Calculated properties

AuCs₂I (#160)
functional: PET-MAD-S 1.6 (machine-learned potential)
bulk modulus: 9 GPa

In₂NbTi (#123)
functional: PET-OMAD-S (machine-learned potential)
bulk modulus: 117 GPa

SnTlAlHgBr₄ (#8)
functional: PET-MAD-S 1.6 (machine-learned potential)
remark: doubtful: it relaxed to a cell whose proportions differ from the given one's by over 8%
bulk modulus: 14 GPa

ZnCd₃SeTe₃ (#160)
functional: SevenNet-0 (machine-learned potential)
bulk modulus: 35 GPa

Al3Rh3NiPd2Zn3 (Imm2)
functional: MACE-MPA-0 (machine-learned potential)
remark: doubtful: the cell is unstable against strain in DFT
bulk modulus: 166 GPa

MoW₂Ta₃ (#65)
functional: hybrid DFT (HSE06)
bulk modulus: 256 GPa

ScY₂MgO (#123)
functional: HISS
remark: doubtful: it relaxed to a cell whose proportions differ from the given one's by over 8%
bulk modulus: 70 GPa

Cs₃Br₂Cl (#63)
functional: PET-OMAD-S (machine-learned potential)
bulk modulus: 13 GPa

NiW (#123)
functional: DFT-PBEsol
bulk modulus: 285 GPa

Ru₃Sb₂ (#164)
functional: MACE-MPA-0 (machine-learned potential)
bulk modulus: 168 GPa

AlGaCa₂ (#63)
functional: DFT-PBEsol
bulk modulus: 44 GPa

TiNiSi-type PtTiGe
functional: DFT (r2SCAN)
bulk modulus: 187 GPa

Bi₂Be₂LiNa (#164)
functional: PET-OMAD-S (machine-learned potential)
bulk modulus: 32 GPa

Au₆NbTa₃ (#38)
functional: DFT-PBEsol
bulk modulus: 200 GPa

L11 PdPt
functional: DFT (r2SCAN)
bulk modulus: 232 GPa

Pd₂Co₂Sr₃BaN₂ (#69)
functional: DFT-PBEsol
bulk modulus: 75 GPa

Hg₄CdSe₂Te₃ (#119)
functional: Stillinger-Weber (force field)
bulk modulus: 46 GPa

Pb₂Ga₂KCs (#99)
functional: hybrid DFT (HSE06)
remark: doubtful: it relaxed to a cell whose proportions differ from the given one's by over 8%
bulk modulus: 13 GPa

Ga₃In₃As₂Sb₄ (#25)
functional: DFT-PBEsol
bulk modulus: 51 GPa

MnTa (#221)
functional: DFT-PBEsol
bulk modulus: 261 GPa

ZnCdMg₂O₄ (#99)
functional: DFT-PBEsol
bulk modulus: 155 GPa

Si₆SnC₂Ge₃ (#42)
functional: DFT-PBEsol
bulk modulus: 94 GPa

LaMg₄Si₃ (#123)
functional: PET-MAD-S 1.6 (machine-learned potential)
bulk modulus: 63 GPa

SnCaCl₄ (#12)
functional: rVV10
bulk modulus: 20 GPa